Computed values

| crystal | system | theory | remark | average ion-clamped dielectric constant ε∞ |
|---|---|---|---|---|
| (Si, Ce) co-doped monoclinic HfO2 (P21/c) with 6.25% Si and 6.25% Ce on the cation sites | no applied stress, one SQS realization with cell contents Hf28Si2Ce2O64 | r²SCAN+rVV10 | not checked against measurements | 4.60 |
| P42/nmc tetragonal ZrO2 containing 3.12% magnesium and 6.25% niobium on the metal sites | no applied stress, one SQS realization with cell contents Zr29Nb2MgO64 | r²SCAN | not checked against measurements | 5.09 |
| monoclinic (P21/c) ZrO2 with Al on 3.12% of the cation sites, Sc on 3.12% of the cation sites and compensating vacancies on 1.56% of the O sites | stress-free, one quasi-random Zr30AlScO63 cell | HSE | not checked against measurements | 4.45 |
| Nd-doped monoclinic ZrO2 (P21/c) with Nd on 6.25% of cation sites and charge-compensating vacancies on 1.56% of O sites | no applied stress, one SQS realization with cell contents Zr30Nd2O63 | HSE | not checked against measurements | 4.47 |